compound, symmetry, theory, remark, result, measured
C16H11IO, P1, r2SCAN+D3(BJ), -, formation energy -0.1 eV per atom, -
WN (tungsten mononitride), C2/m, DFT (PBEsol), -, density 15.31 g/cm³; mean distance to the nearest neighbour 2.069 Å; lattice constant a 4.087 Å; lattice constant b 3.930 Å; lattice constant c 5.457 Å; β of the conventional cell 101.6 °, WN (phase not stated): density = 15.94 g/cm³
InMnSi, Pnma, MACE-MPA-0 (machine-learned potential), doubtful: it relaxed to a cell whose proportions differ from the given one's by over 8%, lowest optical phonon at the zone centre (negative if imaginary) -65.15 cm⁻¹, -
HgZnCuBSe4, I-4, DFT (r2SCAN), -, hole mass (harmonic mean over directions) 0.316 m_e, -